{"compound": "strontium indium tin germanide (Sr3In2SnGe)", "space_group": "No. 44", "method": "r2SCAN", "remark": "without LO-TO splitting", "maximum zone-center phonon frequency (no LO-TO splitting) [cm^-1]": 195}
{"compound": "solid hydrogen peroxide (HO)", "space_group": "P41212", "system": "at 4 GPa", "method": "MACE-MPA-0+D3(BJ) (machine-learned potential)", "remark": "without LO-TO splitting", "maximum zone-center phonon frequency (no LO-TO splitting) [cm^-1]": 3029}
{"compound": "intermetallic TiNbMoZn", "space_group": "No. 99", "method": "PET-OMat-S (machine-learned potential)", "remark": "without LO-TO splitting", "maximum zone-center phonon frequency (no LO-TO splitting) [cm^-1]": 258}
{"compound": "Sc2HfNbGe2", "space_group": "P-4m2", "system": "on the lattice of Sc2TiNbGe2", "method": "r2SCAN", "remark": "without LO-TO splitting", "maximum zone-center phonon frequency (no LO-TO splitting) [cm^-1]": 270}
{"compound": "Na2SrSiS3Se", "space_group": "No. 8", "method": "r2SCAN", "remark": "without LO-TO splitting", "maximum zone-center phonon frequency (no LO-TO splitting) [cm^-1]": 518}
{"compound": "ordered Al0.75In0.25P0.25As0.25Sb0.5", "space_group": "No. 38", "system": "cell parameters taken from Al3GaPAsSb2", "method": "PBEsol+D3(BJ)-ATM", "remark": "without LO-TO splitting", "maximum zone-center phonon frequency (no LO-TO splitting) [cm^-1]": 427}
{"compound": "sodium strontium lanthanum sulfide (NaSr2LaS4)", "space_group": "No. 10", "method": "r2SCAN", "remark": "without LO-TO splitting", "maximum zone-center phonon frequency (no LO-TO splitting) [cm^-1]": 276}
{"compound": "EuNi3", "space_group": "R-3m", "method": "SevenNet-0 (machine-learned potential)", "remark": "without LO-TO splitting", "maximum zone-center phonon frequency (no LO-TO splitting) [cm^-1]": 249}